First-principles data

crystal & system & theory & remark & result \\
\hline
SiH2CH3* → SiHCH3* + H* on the Si-terminated Mo3Si(110) surface & - & harmonic transition-state theory on r2SCAN+rVV10//rev-vdW-DF2 & the same calculation in rev-vdW-DF2 missed its lab check on barriers & log10 of the rate constant of the forward reaction in s⁻¹ at 200 °C 11.3; log10 of the rate constant of the forward reaction in s⁻¹ at 300 °C 11.7; log10 of the rate constant of the forward reaction in s⁻¹ at 400 °C 11.9 \\
formation of Al(CH3CH(CH2)CH3)3Br* and TiBr3* from Al(CH3CH(CH2)CH3)3* and TiBr4* on the Al termination of Al3Ti(110) & - & harmonic transition-state theory on rev-vdW-DF2 & this method missed its lab check on barriers; the program warned about an electronic state & log10 of the forward rate constant in s⁻¹ at 200 °C, per site at unit coverages 7.3; log10 of the forward rate constant in s⁻¹ at 300 °C, per site at unit coverages 8.4; log10 of the forward rate constant in s⁻¹ at 400 °C, per site at unit coverages 9.2; base-10 logarithm of the per-site reverse rate constant in s⁻¹ at 300 °C and unit coverages 8.8 \\
elementary step CH2CH2OH* + * → CH2CHOH* + H* on Pt(111) & - & harmonic transition-state theory on RPBE//rev-vdW-DF2 & - & log10 of the rate constant of the forward reaction in s⁻¹ at 200 °C 10.3; log10 of the rate constant of the forward reaction in s⁻¹ at 300 °C 10.9; log10 of the rate constant of the forward reaction in s⁻¹ at 400 °C 11.3; base-10 logarithm of the per-site reverse rate constant in s⁻¹ at 300 °C and unit coverages 6.6 \\
the reaction HCHO* → HCO* + H* on Ru(10-11) & - & harmonic transition-state theory on r2SCAN+rVV10//rev-vdW-DF2 & the same calculation in rev-vdW-DF2 missed its lab check on barriers & log10 of the rate constant of the forward reaction in s⁻¹ at 200 °C 12.7; log10 of the rate constant of the forward reaction in s⁻¹ at 300 °C 12.8; log10 of the rate constant of the forward reaction in s⁻¹ at 400 °C 12.9; base-10 logarithm of the per-site reverse rate constant in s⁻¹ at 300 °C and unit coverages 7.1; log10 of the reactive sticking probability at 300 °C 0.0 \\
the reaction RhO(chd)* → Rh(chd)* + O* on Rh(211) & chd: 1,3-cyclohexadiene & harmonic transition-state theory on optB88-vdW//rev-vdW-DF2 & the same calculation in rev-vdW-DF2 missed its lab check on barriers & log10 of the rate constant of the forward reaction in s⁻¹ at 200 °C 11.5; log10 of the rate constant of the forward reaction in s⁻¹ at 300 °C 11.7; log10 of the rate constant of the forward reaction in s⁻¹ at 400 °C 11.9; base-10 logarithm of the per-site reverse rate constant in s⁻¹ at 300 °C and unit coverages 8.3 \\
reaction cyclo[CCCHCHCH]* → CCHCHCHC* on Si/Ti-terminated C54-TiSi2(131) (axes a < b < c) & - & harmonic transition-state theory on r2SCAN+rVV10//rev-vdW-DF2 & the same calculation in rev-vdW-DF2 missed its lab check on barriers & log10 of the rate constant of the forward reaction in s⁻¹ at 200 °C -3.4; log10 of the rate constant of the forward reaction in s⁻¹ at 300 °C -0.4; log10 of the rate constant of the forward reaction in s⁻¹ at 400 °C 1.7; log₁₀ of the backward rate constant k_b (s⁻¹) at 300 °C 3.1 \\
the reaction P(CH3)2* → PCH3* + CH3* on Al-terminated θ-CuAl2(001) & - & harmonic transition-state theory on optB88-vdW//rev-vdW-DF2 & the same calculation in rev-vdW-DF2 missed its lab check on barriers & log10 of the rate constant of the forward reaction in s⁻¹ at 200 °C -0.7; log10 of the rate constant of the forward reaction in s⁻¹ at 300 °C 1.8; log10 of the rate constant of the forward reaction in s⁻¹ at 400 °C 3.6; base-10 logarithm of the per-site reverse rate constant in s⁻¹ at 300 °C and unit coverages -3.9 \\
dissociation of adsorbed HF into adsorbed F and H on the Al-terminated γ-TiAl(110) surface & - & harmonic transition-state theory on r2SCAN+rVV10//rev-vdW-DF2 & the same calculation in rev-vdW-DF2 missed its lab check on barriers; the slab's lower magnetic state isn't used & log10 of the rate constant of the forward reaction in s⁻¹ at 200 °C 10.8; log10 of the rate constant of the forward reaction in s⁻¹ at 300 °C 10.9; log10 of the rate constant of the forward reaction in s⁻¹ at 400 °C 10.9; base-10 logarithm of the per-site reverse rate constant in s⁻¹ at 300 °C and unit coverages -4.1; log10 of the reactive sticking probability at 300 °C -0.6 \\
the reaction CH2C* + O* → CHC* + OH* on Mo(110) & - & harmonic transition-state theory on rev-vdW-DF2 & this method missed its lab check on barriers; only an estimate, as no saddle converged & log10 of the forward rate constant in s⁻¹ at 200 °C, per site at unit coverages 3.0; log10 of the forward rate constant in s⁻¹ at 300 °C, per site at unit coverages 4.7; log10 of the forward rate constant in s⁻¹ at 400 °C, per site at unit coverages 5.9; base-10 logarithm of the per-site reverse rate constant in s⁻¹ at 300 °C and unit coverages 6.6 \\
the reaction HCN* → CN* + H* on Ni(111) & - & harmonic transition-state theory on optB88-vdW//rev-vdW-DF2 & the same calculation in rev-vdW-DF2 missed its lab check on barriers & log10 of the rate constant of the forward reaction in s⁻¹ at 200 °C 3.6; log10 of the rate constant of the forward reaction in s⁻¹ at 300 °C 5.5; log10 of the rate constant of the forward reaction in s⁻¹ at 400 °C 6.8; base-10 logarithm of the per-site reverse rate constant in s⁻¹ at 300 °C and unit coverages 5.0; log10 of the reactive sticking probability at 300 °C 0.0 \\
SiBrI2* dissociation to SiI2* + Br* over Si-terminated TiSi(210) (lattice constants b < c < a) & - & harmonic transition-state theory on r2SCAN+rVV10//rev-vdW-DF2 & the same calculation in rev-vdW-DF2 missed its lab check on barriers; no saddle was found on the path & log10 of the rate constant of the forward reaction in s⁻¹ at 200 °C 12.6; log10 of the rate constant of the forward reaction in s⁻¹ at 300 °C 12.7; log10 of the rate constant of the forward reaction in s⁻¹ at 400 °C 12.8 \\
reaction cyclo[CH2CHCHCHCHCH]* → C6H6* + H* on Mo/N-terminated β-Mo2N(001) & - & harmonic transition-state theory on r2SCAN+rVV10//rev-vdW-DF2 & the same calculation in rev-vdW-DF2 missed its lab check on barriers & log10 of the rate constant of the forward reaction in s⁻¹ at 200 °C 11.4; log10 of the rate constant of the forward reaction in s⁻¹ at 300 °C 11.7; log10 of the rate constant of the forward reaction in s⁻¹ at 400 °C 11.9; base-10 logarithm of the per-site reverse rate constant in s⁻¹ at 300 °C and unit coverages 4.1 \\
the reaction CH3NH2* → CH2NH2* + H* on Si-terminated CoSi2(111) & - & harmonic transition-state theory on rev-vdW-DF2 & this method missed its lab check on barriers & log10 of the rate constant of the forward reaction in s⁻¹ at 200 °C -2.1; log10 of the rate constant of the forward reaction in s⁻¹ at 300 °C 0.3; log10 of the rate constant of the forward reaction in s⁻¹ at 400 °C 2.0; base-10 logarithm of the per-site reverse rate constant in s⁻¹ at 300 °C and unit coverages 5.3; log10 of the reactive sticking probability at 300 °C -6.8 \\
the reaction SiHI2* → SiI2* + H* on Si-terminated NbSi2(10-12) & - & harmonic transition-state theory on optB88-vdW//rev-vdW-DF2 & the same calculation in rev-vdW-DF2 missed its lab check on barriers & log10 of the rate constant of the forward reaction in s⁻¹ at 200 °C 10.4; log10 of the rate constant of the forward reaction in s⁻¹ at 300 °C 10.8; log10 of the rate constant of the forward reaction in s⁻¹ at 400 °C 11.1 \\
MoOI2(ads) → MoI2(ads) + O(ads) on Si-terminated tetragonal MoSi2(112) & - & harmonic transition-state theory on optB88-vdW//rev-vdW-DF2 & the same calculation in rev-vdW-DF2 missed its lab check on barriers & log10 of the rate constant of the forward reaction in s⁻¹ at 200 °C 9.4; log10 of the rate constant of the forward reaction in s⁻¹ at 300 °C 10.0; log10 of the rate constant of the forward reaction in s⁻¹ at 400 °C 10.4; base-10 logarithm of the per-site reverse rate constant in s⁻¹ at 300 °C and unit coverages 4.8 \\
the reaction Ti(NH2)CpCl* → TiCp(NH)Cl* + H* on N/Ti-terminated TiN(100) & - & harmonic transition-state theory on RPBE//rev-vdW-DF2 & - & log10 of the rate constant of the forward reaction in s⁻¹ at 200 °C 2.5; log10 of the rate constant of the forward reaction in s⁻¹ at 300 °C 4.2; log10 of the rate constant of the forward reaction in s⁻¹ at 400 °C 5.5; base-10 logarithm of the per-site reverse rate constant in s⁻¹ at 300 °C and unit coverages 6.6 \\